Calculations on vanadium oxymonochloride [Pmmn] (-2.4% (001) biaxial strain, out-of-plane dimension fixed) with vdW-DF2 yield a magnetic moment per atom of 0.67 μ_B/atom.
With PBEsol, we obtain for famatinite-type Cu3SbSe4 (+2% isotropic strain within the (001) plane) a DOS within ~0.2 eV of EF of 0.343 states/eV per atom, an E_strain of 3.528 meV atom⁻¹ and an average in-plane stress (σxx + σyy)/2 (tensile > 0) of 1.254 GPa.
With SevenNet-0 (machine-learned potential), we obtain for FeMnNi3Pd3 [P-4m2] (remark: without LO-TO splitting) a maximum zone-center phonon frequency (no LO-TO splitting) of 218 cm⁻¹.
With PET-OMAD-S (machine-learned potential), we obtain for Sn2GeSi [R3m] (-3% uniaxial strain along [0001], other dimensions held) an E_strain of 7.662 meV atom⁻¹ and an applied uniaxial stress (σ > 0 for tension) of -3.033 GPa.
With PBEsol, we obtain for Cu3LiO2 [R-3m] a calculated VBM–CBM gap of 1.23 eV.
Calculations on Ta3Mo3Al2C4 [P3m1] with PBEsol yield a calculated VBM–CBM gap of 0.00 eV.
With PBE, we obtain for InP2Tl [R3m] (+2% (11-20) biaxial strain, out-of-plane dimension fixed) an E_strain of 8.206 meV atom⁻¹ and an average in-plane stress (σxx + σyy)/2 (tensile > 0) of 2.289 GPa.
Calculations on AsGaInP [P3m1] with LDA (remark: without LO-TO splitting) yield a maximum zone-center phonon frequency (no LO-TO splitting) of 349 cm⁻¹.
With Tersoff (force field), we obtain for alpha-quartz silicon(IV) oxide [P3_121] (+2.25% (0001) biaxial strain, out-of-plane dimension fixed) a lowest zone-center optical phonon frequency (negative if imaginary) of 134.2 cm⁻¹.
With r2SCAN, we obtain for AuCo2FeNi4 [Pmm2] a magnetic moment per atom of 1.15 μ_B/atom.
Calculations on N5Nb3Ta2 [R-3m] (under an applied pressure of 20 GPa) with PBE yield a cell volume per atom of 10.2 A^3/atom.
With PBE+D3(BJ), we obtain for Mo2SSe3 [P-6m2] (-0.5% isotropic strain within the (0001) plane) an orientationally averaged effective hole mass (harmonic average) of 1.167 mₑ, an E_strain of 0.803 meV atom⁻¹ and an average in-plane stress (σxx + σyy)/2 (tensile > 0) of -1.197 GPa.